First-principles data

## gaseous Co(allyl)⁺, doublet, cation of: (allyl)cobalt
PBE0-D3(BJ)//ωB97X-D3(BJ) results
E_el(quartet) − E_el(doublet): 0.23 eV

## aqueous equilibrium [CoCl5(H2O)]²⁻ ⇌ [CoCl5(OH)]³⁻ + H⁺
PBE0-D3(BJ)/SMD//B3LYP-D4 with 12 explicit outer waters results
remark: the same calculation in ωB97M-V/SMD missed its lab check; the method's mean absolute error on like measurements is 2.2 log units; a species may have a lower form; a closed shell was kept, though an open one is lower; a species often fell apart among outer waters
acidity constant pK_a at 25 °C: 7.4

## tetragonal BaTiO3 [P4mm], As on O's site, on the 1b site with 2 Ti neighbours at a mean 2.05 Å, with the pure elements as reservoirs
HSE06 results
remark: the perfect host is probably unstable at 0 K; an unsure finite-size correction; not checked against measurements
ΔE_f(q = +5) with the Fermi energy at the VBM: -2.24 eV

## hexagonal Ga4YLi [No. 187], structure optimized with r2SCAN
r²SCAN + spin-orbit coupling results
⟨v_F⟩: 6.11 ×10⁵ m/s

## SnS-type GeSe monolayer, strained by +2% along armchair and clamped along zigzag, atoms relaxed from a polar structure
HSE06 on r²SCAN+rVV10 geometries results
remark: not checked against measurements
calculated band-gap energy: 2.05 eV

## a-Ta2O5 with an OH site density of 4.7 sites/nm², reaction [C5H7O2]* + HfCl4 → Cl* + [C5H7O2]HfCl3* at a full inhibitor layer of acetylacetone (enol) (bound by Hacac + OH* → C5H7O2* + H2O; 3.1 per nm²), less one molecule per cell,, lateral cell area 1.27 nm², under 10 Pa of gas
transition-state theory on HSE06-D3(BJ)//r²SCAN+rVV10 results
remark: not checked against measurements; a higher saddle may lie on the way; from a constrained structure, not a true saddle; one patch of a glass that a learned potential made; the slab has a lower form; with estimated vibrations
log10 of the rate constant from the adsorbed state in s⁻¹ at 250 °C: -3.5

## grain boundary diffusion of In along the Σ5 (210)[001] symmetric tilt grain boundary in fcc Cu
PBEsol results
remark: the same calculation in r2SCAN missed its lab check; may depend on the cell's width
Q along [001] (formation + migration): 1.41 eV
Q along [1-20] (formation + migration): 1.41 eV
activation energy in the easiest direction minus the bulk value: -0.39 eV
E_a,gb(min) − E_a,bulk + ΔE_seg: -1.34 eV

## elementary step SiH3Cl* → SiH2Cl* + H* at the Co/Si-terminated (110) surface of CoSi2
harmonic transition-state theory on rev-vdW-DF2 results
remark: this method missed its lab check on barriers; it probably has a faster way to split; the saddle is mainly another motion than the bond's breaking
log10(k_1/s⁻¹), forward step, T = 200 °C: 11.6
log10(k_1/s⁻¹), forward step, T = 300 °C: 11.6
log10(k_1/s⁻¹), forward step, T = 400 °C: 11.7
log10 k_b (s⁻¹ per site, unit coverages) at 300 °C: 4.5
log10 of the fraction of gas-phase collisions with the surface that lead to reaction at 300 °C: -0.5

## monoclinic hafnium dioxide [No. 14], nitrogen interstitial adjacent to a hydrogen interstitial, charge +2, atom: O with 1 N at 1.44 Å and 3 Hf at 2.21 to 2.39 Å, 1.4 Å from the defect
r2SCAN results
ground-state partial charge on oxygen from Bader analysis: -0.89 e
change in O Bader charge relative to the perfect crystal: 0.40 e

## clean (0001) surface of ruthenium, reaction HfCl4 → HfCl3* + Cl* at a full inhibitor layer of butanoic acid (bound by nPrCOOH → C4H7O2* + ½ H2; 6.3 per nm²), less one molecule per cell,, slab cell with a surface area of 1.57 nm²
r²SCAN+rVV10 results
remark: not checked against measurements; includes a rearrangement of the surface; the inhibitors move aside, over an unknown barrier
ΔE_rxn (separated reactants → adsorbed products): -1.99 eV

## the aqueous conversion of [Ce(NH3)(OH)(H2O)7]³⁺ (capped square antiprismatic, singlet) to [Ce(NH3)(OH)(H2O)6]³⁺ (square antiprismatic, singlet), balanced by liquid water
PBE0-D3(BJ)/SMD//B3LYP-D4 with no outer waters results
remark: not checked against measurements
ΔG⦵ at 25 °C: -15.6 kJ/mol

## product complex of the gas-phase silylation IrCp(CO)2 + SiH4 → Ir(SiH3)(CO)2 + CpH, total electron spin 0
ωB97X-D3(BJ) results
S − ΣS(free reactants) at 298 K, 1 bar: -147.5 J/(mol K)
sum of Hirshfeld atomic charges Σq over the fragment from reactant 1: 0.09 e